| compound | space group | system | measured | functional | heat of formation [eV/atom] |
|---|---|---|---|---|---|
| YAuO2 | R-3m | - | - | HSEsol | -2.4 |
| RbPb₂Br₅ | I4/mcm | - | - | r²SCAN+rVV10 | -1.3 |
| Ca₄AlTaO₈ | P2₁/c | - | - | r2SCAN | -3.3 |
| CaTeO₄ | Pbcn | - | - | r2SCAN | -2.0 |
| Co₂Pt₃ | I4/mmm | - | - | r2SCAN | -0.1 |
| Si₃C₃H | R3̄m | - | - | r²SCAN+rVV10 | -0.3 |
| CaUO₄ | R3̄m | - | formation enthalpy = -478.4 kcal/mol, or -3.458 eV/atom (298 K) | r2SCAN | -3.5 |
| Zr₂TiC₃ | P3̄m1 | - | - | r2SCAN | -0.9 |
| NbAu2 | I4/mmm | - | - | r2SCAN | -0.1 |
| ordered CuGa₀.₅Al₀.₅Te₂ | I4̄ | - | - | HSE06 | -0.5 |
| K2Sn3O7 | Pnma | - | - | r2SCAN | -1.9 |
| LuHf₂B₆ | R3̄m | - | - | r2SCAN | -1.0 |
| CoRhGa2 | Fm-3m | no spin | - | r2SCAN | -0.4 |
| La₃NTe | Cmcm | - | - | PBEsol | -1.2 |
| YBiO₃ | Ibca | NSP calculation | - | r2SCAN | -2.5 |
| Al₂Zr₂P₂F₇ | I4/mmm | - | - | r2SCAN | -3.1 |
| GeSb₂O₆ | P312 | - | - | r²SCAN+rVV10 | -1.6 |
| Ti8MoC6Sb2 | Pc | - | - | r2SCAN | -0.8 |
| Co2Sb3As | P21 | - | - | r²SCAN+rVV10 | -0.2 |
| Ag₁₄AlSn | Amm2 | - | - | r2SCAN | 0.0 |
| ZrIrAl | Pnma | - | - | HSE06 | -1.1 |
| Sr10Ce2Cu3O6N6 | Immm | - | - | r2SCAN | -1.8 |
| AlTe | C2/m | - | - | r²SCAN+rVV10 | -0.4 |
| Np₂Te₃ | Pnma | - | - | r²SCAN+rVV10 | -1.4 |